Calculated properties

* hydroxylated α-cristobalite SiO₂(101) (single silanols, 4.9 OH/nm²), band of the twist of CH2 bonded to C and N (2 modes per cell) at the reacting site after the step O-H* + SiMe3(NEt2) → O-SiMe2(NEt2)* + CH4, in-plane cell area of 1.6 nm²: r²SCAN+rVV10 (remark: the product may have lower forms) share of the named motion in the band 73 %